Ti₃Ir₂Pt (space group P4/mmm, #123) by HSE06 -> elastic constant C33 388.3 GPa, elastic constant C44 88.44 GPa, νH 0.327, polycrystalline P-wave velocity 5.226 km/s, transverse wave speed cT in a polycrystalline solid 2.653 km/s, Debye characteristic temperature from elastic data 359.5 K